Calculated properties

amorphous SiO2 with a surface OH density of 4.1 nm⁻², band of the Si-O stretch of OH bonded to Si (the lower in wavenumber of 2 such; 2 modes per cell) at the reacting site after the step O-H* + SiMe3(OEt) → O-SiMe2(OEt)* + CH4, 1.5 nm² cell by PBEsol (remark: one small patch, and a learned potential made the glass; the product may have lower forms) => bond length averaged over the stretching bonds 1.632 angstrom